At the r²SCANh level, orthorhombic Au2BeCdCs2Te4 [No. 21] shows a calculated E_gap of 2.70 eV.

At the r²SCAN level, rhombohedral AlMgPS [No. 160] shows a mass density of 2.21 g cm⁻³, a decomposition energy ΔEd (compound minus competing phases) of 64 meV per atom and an E_coh of 4.06 eV per atom.